First-principles data

## Ba2ZrTiO6 [Fm-3m], neutral O vacancy, O-rich
r²SCAN results
formation enthalpy: 6.11 eV

## monoclinic Gd2O3, neutral Gd vacancy, Wyckoff position 4i (0.47, 0, 0.19), Gd-rich limit
r²SCAN results
formation enthalpy: 12.48 eV

## α-ThSi2-type LaGe2, neutral Ge vacancy, in the germanium-rich limit
r²SCAN results
formation enthalpy: 0.16 eV

## Mg2CrTaN4 [P2/m], neutral Ta vacancy, Ta-rich
r²SCAN results
formation enthalpy: 8.15 eV

## ZnSO4 [Pnma, orthorhombic], neutral O vacancy, Wyckoff 8d, x = 0.12, y = 0.07, z = 0.33, oxygen-rich growth
r²SCAN results
formation enthalpy: 2.76 eV

## V2WO8 [Cm, monoclinic], neutral O vacancy, 2a site (0.0, 0, 0.62), O-rich conditions
r²SCAN results
formation enthalpy: 1.53 eV

## TiSe5 [Cmcm, orthorhombic], neutral Ti vacancy, in the titanium-rich limit
r²SCAN+rVV10 results
formation enthalpy: 5.89 eV

## Y10IrAl3 [P63/mmc], neutral Al vacancy, Al-rich
r²SCAN results
formation enthalpy: 1.73 eV

## CdZn3Te4 [P-43m], neutral Te vacancy, Te-rich
r²SCAN+rVV10 results
formation enthalpy: 3.05 eV

## In4Se3 [Pnnm, orthorhombic], neutral In vacancy, Wyckoff site 4g, x = 0.1, y = 0.43, z = 0, indium-rich environment
r²SCAN+rVV10 results
formation enthalpy: 0.66 eV

## Al2B24C [Pnn2], neutral Al vacancy, site 2b at 0 0.5 0.31, Al-rich
r²SCAN results
remark: Another defect let the crystal relax to a form that is 3 meV per atom lower, so the crystal may be unstable, though in a metal so small a gain may come from the sampling of k-points
formation enthalpy: -4.87 eV

## ScAu2 [I4/mmm, tetragonal], neutral Sc vacancy, in the scandium-rich limit
r²SCAN results
formation enthalpy: 3.77 eV